Calculated properties

| Formula | Space group | Theory | Result |
|---|---|---|---|
| LiHoO2 | R-3m | HSE06 | net moment 1.00 μB per atom |
| monoclinic Ba2LuBiO6 | #12 | MACE-MPA-0 (machine-learned potential) | energy of formation -2.61 eV per atom |